Task: estimate the r²SCAN result for an O atom (bonded to 3 Ga; 3.29 Å from the defect) at interstitial H (charge +1; as a hydroxyl; nearest metals Zn at 2.4 Å, Zn at 2.4 Å, Zn at 2.4 Å, Ga at 2.6 Å and Zn at 2.8 Å) in amorphous ternary oxide containing gallium and zinc in a mole ratio of 1 to 2 (remark: such values missed their lab check; a learned potential made the glass; includes a lasting rearrangement of the glass).
Answer: ¹⁷O quadrupolar coupling constant C_Q 6.07 MHz and electric field gradient asymmetry parameter 0.43

Q: What does LAK ΔSCF on r2SCAN geometries give for a Zn atom (neighbours O at 1.91, 1.95 and 2.04 Å; H at 1.60 Å; nearest metal Zn at 2.69 Å; 1.6 Å from the defect) at interstitial H (charge -1; as H on metal; nearest metals Zn at 1.6 Å, Zn at 1.7 Å, Ga at 2.8 Å, Ga at 3.3 Å and Zn at 3.4 Å) in amorphous Ga-Zn oxide (Ga:Zn = 1:1) (remark: not checked against measurements; a learned potential made the glass; usually not the lowest form at this charge; includes a lasting rearrangement of the glass; without the cell's charged background, about 0.2 eV higher per unit of positive charge)?
A: The Zn 2p core-level binding energy shift relative to the Zn average in the defect-free film is 0.02 eV.

Task: estimate the RPBE on rescaled r2SCAN geometries result for I at a vacancy trap on the Ir sublattice of AlIr (space group Pm-3m) (remark: not checked against measurements; the real crystal is probably full of vacancies, unlike this ideal one; the small cell strains the interstitial, raising its energy).
Answer: base-10 logarithm of the number of vacancies per host atom needed to bind half of the iodine atoms at 100 °C -77.6, base-10 logarithm of the number of vacancies per host atom needed to bind half of the iodine atoms at 400 °C -42.9 and base-10 logarithm of the number of vacancies per host atom needed to bind half of the iodine atoms at 800 °C -26.8

Task: estimate the r2SCAN+rVV10 result for a surface Ta atom (bonded to 10 Ta, and to N of the adsorbate; 0.2 Å above the adsorbate-free surface's top heavy atom; one of 2 alike) beside reacted N2O (split into N2 (on Ta) and O (on Ta)) on bare Ta(110) (coverage 0.81 per nm²) (remark: other products may be lower).
Answer: length of the shortest tantalum–tantalum bond 2.81 angstrom, max. Ta-Ta bond distance 3.41 angstrom and Ta–N bond length to the adsorbate 2.11 angstrom

Q: What does r²SCAN give for the P_{In}–Cd_{In} pair in cubic InP (space group F-43m) (charge -1) (remark: such values missed their lab check, which had only other elements; one k-point can split like atoms by about 0.3 eV)?
A: The initial-state chemical shift of the phosphorus 2p binding energy for one atom 1.2 Å from the centre of the defect, referenced to the perfect lattice is 0.14 eV, the initial-state chemical shift of the phosphorus 2p binding energy for one atom 1.7 Å from the centre of the defect, referenced to the perfect lattice is 1.21 eV, the initial-state chemical shift of the phosphorus 2p binding energy for one atom 2.6 Å from the centre of the defect, referenced to the perfect lattice is 0.36 eV, the initial-state chemical shift of the phosphorus 2p binding energy for one atom 3.0 Å from the centre of the defect, referenced to the perfect lattice is -0.82 eV, the initial-state chemical shift of the indium 3d binding energy for one atom 3.3 Å from the centre of the defect, referenced to the perfect lattice is -0.24 eV and the initial-state chemical shift of the phosphorus 2p binding energy for one atom 3.5 Å from the centre of the defect, referenced to the perfect lattice is 0.41 eV.

Q: What does RPBE//rev-vdW-DF2 give for the reaction Al(CH3CH(CH2)CH3)3* → Al(CH3CH(CH2)CH3)2* + CH3CH(CH2)CH3* on Al-terminated RuAl(100) precovered with 1.2 chd per nm² (1.61 nm² cell, chd: 1,3-cyclohexadiene) (remark: the path may rise further; only an estimate, as no saddle converged; the reactant is unbound in this method, so this means little)?
A: The activation energy from the adsorbed reactant is 0.39 eV.

Task: estimate the GGA-PBEsol result for Ti substituting for Co at the coincidence interface of Si-terminated CoSi2(111) with Ti(0001) (one solute atom per 0.86 nm², matched at 7:12 surface cells, rotated by 10.9°, Ti strained by -2.2% and -2.2%) (remark: the same calculation in r2SCAN missed its lab check; an idealized interface, with no sites tried inside the Ti; the partner has distorted; the interface was relaxed in a higher electronic state; the conductor would break within itself first).
Answer: solute-induced change in the work of separation per solute atom in the Rice-Wang model, solute on the CoSi2 side after fracture (negative = embrittling) -0.05 eV

Task: estimate the r²SCAN result for interstitial oxygen near the interfaces of a Hf0.5Zr0.5O2/SiO2 bilayer dielectric on Si(001) (1.5 Å into the amorphous SiO2 from interface 3, the second interface of SiO2 with Hf0.5Zr0.5O2, bonded to 1 O + 1 Si at charge 0, bonded to 2 Si at charge -2) (remark: one site in one model; shallow levels aren't counted).
Answer: charge state of lowest formation energy over the whole Si band gap -2 e